Computed values

With PBE+U, we obtain for Mg2FeZn2O5 (space group C2/m) a maximum local spin moment of 3.720 μB.